Simulation summary

| crystal | symmetry | system | method | remark | net spin on the atom (in its Voronoi cell) [electrons] |
|---|---|---|---|---|---|
| 4H-SiC | P63mc | substitutional Os on the Si site (OsSi), 4H polytype, charge +2, spin 1, on the quasi-cubic site of Si, about C3v symmetry, nucleus: Si with 4 C at 1.86 to 1.94 Å, 3.11 Å from the atom with the most spin, mean of 3 alike | PBEsol on HSE06 geometries | - | 0.028 |
| m-HfO2 | - | complex formed by substitutional W on the Hf site and substitutional Mg on the Hf site (WHf–MgHf), charge +1, spin 1/2, about C1 symmetry, nucleus: W with 7 O at 1.80 to 2.24 Å, part of the defect, 3.7 Å from the atom with the most spin | PBEsol on HSE06 geometries | this charge is never the stable one | -0.002 |